HfSSe (#12), isolated sheet, layer count 3
functional: PBE+D3(BJ)
hole effective mass (harmonic mean over directions): 0.211 m0

Zn₃SeTe₂ (#156)
functional: r2SCAN
hole effective mass (harmonic mean over directions): 0.242 m0

Ti₂Li₄SiGeO₁₀ (#115)
functional: LDA+U
hole effective mass (harmonic mean over directions): 1.496 m0

KCsF₂ (#123)
functional: r2SCAN
remark: doubtful
hole effective mass (harmonic mean over directions): 1.597 m0

CdZnMg₅Se₇ (#44)
functional: MS2
remark: doubtful
hole effective mass (harmonic mean over directions): 0.977 m0

SnCdSi₂O₇ (#5)
functional: mBJ
hole effective mass (harmonic mean over directions): 1.918 m0

Sn₃Mg₂Ge₃O₈ (#6)
functional: WC
hole effective mass (harmonic mean over directions): 1.673 m0

Li3AgBe4P4 (I4mm)
functional: PBE
remark: doubtful
hole effective mass (harmonic mean over directions): 0.325 m0